HfO₄Zr in Pc, No. 7, Al–Mg defect pair (Al_Hf–Mg_Hf), ordered alloy phase | HSE06 hybrid DFT (remark: the host may rearrange around Al_Hf–Mg_Hf(0); the host may rearrange around Mg_Hf(0)) | E_bind for neutral defects (energy cost of separating the pair) 1.49 eV
monoclinic HfO₂, Si–Li defect pair (Si_Hf–Liᵢ) | HSE06 hybrid DFT | E_bind for (Si_Hf–Liᵢ)⁺ from Si_Hf⁰ + Liᵢ⁺ (energy cost of separating the pair) 1.09 eV